Computed values

Formula & System & Method & Remark & Rh-N separation at the saddle point for the dissociating bond [Å] & TS imaginary mode frequency with a frozen slab (absolute value) [cm⁻¹] & Total net Bader charge of the adsorbed species in the TS geometry [e] & ZPE difference between transition state and initial state [eV] \\
\hline
the reaction Rh(Me-amd)(CO)2* → Rh(CO)2* + Me-amd* on Rh(111) precovered with 5.7 NH per nm² & 1.57 nm² cell, Me-amd: N,N'-dimethylacetamidinate & rev-vdW-DF2 & the barrier may be too high, as the path starts above the reactants' lowest state & 2.29 & 41 & -0.65 & -0.02 \\